The Eu(Bi) defect in BiGaTeO₆ [P312] was studied in r2SCAN with HSE06 band edges (remark: further charges may be stable; Its formation energy is below zero at every Fermi level, so either the crystal takes up this defect in bulk, or a competing phase that would limit it isn't listed), where its number of singly occupied orbitals in the 0 charge state equals 6, its number of singly occupied orbitals in the -1 charge state equals 7 and its number of singly occupied orbitals in the -3 charge state equals 7. Measurements on SiC (phase not stated) find a mean surface energy of 2.8 J/m² (ceramic). The (11-20) surface of 21R-SiC [R3m] (ending in SiC over SiC) was studied in r2SCAN, where its γ_surf equals 3.1 J/m^2. Within r2SCAN, the half-Heusler HfIrSb(100) surface [F4̄3m] (terminated by a half layer of Ir, with HfSb beneath, from the bulk band edges) is found to have a conduction band minimum below the vacuum level of 3.2 eV. The Al(Ge) defect in Dy₃AgGeS₇ [P6₃] (at the chemical potential limit most favorable to the defect) was studied in r2SCAN with HSE06 band edges, where its formation energy at the VBM for charge state +1 equals 1.82 eV, its formation energy at the VBM for charge state 0 equals 1.55 eV and its formation energy at the VBM for charge state -1 equals 1.59 eV. Within HSE06, F on O's site next to La on Hf's site in HfZrO4 [Pc] (an ordered alloy) is found to have a binding energy of the complex (energy cost of separating the pair) for Fermi energy at mid-gap of 0.34 eV, a binding energy of the complex (energy cost of separating the pair) for Fermi energy at the conduction band edge of 0.40 eV and a binding energy of the complex (energy cost of separating the pair) for neutral pair from neutral constituents of 4.86 eV. Within r2SCAN+rVV10 with HSE06 band edges, HgBeTe₂ [I4̄2d] is found to have a Fermi-level limit for hole doping measured upward from the top of the valence band of -0.53 eV and an n-type doping limit below the CBM of 0.79 eV. F on Se's site in RuMo2Se4 [P-1] (site 2i at 0.28 0.79 0.78) was studied in r2SCAN with HSE06 band edges, where its donor level (1+/0) above Ev equals 0.65 eV and its donor level (1+/0) below Ec equals 0.26 eV. Interstitial Ba in Ba5Pt2O9 [P321] was studied in HSE06 (remark: further charges may be stable), where its transition level (2+/0) above Ev equals 1.86 eV and its transition level (2+/0) below Ec equals 1.82 eV. The V(N) defect in MgZrN₂ [R3̄m] (at the chemical potential limit most favorable to the defect) was studied in r2SCAN with HSE06 band edges (remark: further charges may be stable), where its formation energy at the VBM for charge state +3 equals -3.14 eV, its formation energy at the VBM for charge state +2 equals -2.26 eV, its formation energy at the VBM for charge state +1 equals -0.64 eV and its formation energy at the VBM for charge state 0 equals 1.40 eV. NiSe₂I [C2/m] was studied in r2SCAN+rVV10, where its minimum nickel–selenium bond distance d_min equals 2.32 Å, its nearest-neighbour spacing d(Se–Se) equals 2.38 Å and its minimum nickel–iodine bond distance d_min equals 2.57 Å. Within r2SCAN with HSE06 band edges, interstitial O in Sr2Hf3O8 [C2/m] is found to have a ZPL energy for electron capture by the 0 charge state of 3.32 eV, a Franck-Condon shift dFC for capture of an electron by a center of charge 0 of 3.30 eV, a mean energy of the phonons coupled to electron capture by a center of charge 0 of 66 meV, a lower limit of the Huang-Rhys parameter for electron capture at q = 0 of 50.3 and a classical barrier for electron capture by multiphonon emission at a center of charge 0 of 0.00 eV. the CaBe₁₃(100) surface [Fm3̄c] (Ca-terminated, with 2 Be beneath) was studied in r2SCAN, where its work function φ equals 2.4 eV.